Simulation summary

Task: estimate the r2SCAN result for TlSi24As8 [P-3m1].
Answer: ρ 3.13 g cm⁻³, energy relative to competing phases 39 meV atom⁻¹, cohesive energy per atom 4.18 eV/atom and density of states at the Fermi level 0.18 per eV per atom

Q: What does r2SCAN give for Ca2Pd3O8 [R-3m]?
A: The ρ is 5.24 g cm⁻³, the energy relative to competing phases is -10 meV atom⁻¹ and the cohesive energy per atom is 4.44 eV/atom.

Q: What does r2SCAN give for Ta3IrGe2C [Fd-3m]?
A: The ρ is 14.78 g cm⁻³, the cohesive energy per atom is 7.14 eV/atom and the density of states at the Fermi level is 0.399 per eV per atom.

Task: estimate the r2SCAN result for InHf9TaO21 [P-1].
Answer: ρ 9.73 g cm⁻³, energy relative to competing phases 39 meV atom⁻¹ and cohesive energy per atom 7.54 eV/atom

Task: estimate the r2SCAN result for Ir4Cu2Ga9 [Cm] (no spin).
Answer: ρ 10.81 g cm⁻³, cohesive energy per atom 4.49 eV/atom and density of states at the Fermi level 0.305 per eV per atom

Q: What does r2SCAN give for MgWN2 [P31]?
A: The ρ is 9.78 g cm⁻³, the energy relative to competing phases is 213 meV atom⁻¹ and the cohesive energy per atom is 5.68 eV/atom.

Task: estimate the r2SCAN result for PbCd2HfO6 [P21/c].
Answer: ρ 9.12 g cm⁻³ and cohesive energy per atom 4.76 eV/atom

Task: estimate the r2SCAN result for Ta2MoSn [P4/nmm].
Answer: ρ 12.62 g cm⁻³, cohesive energy per atom 6.19 eV/atom and density of states at the Fermi level 0.568 per eV per atom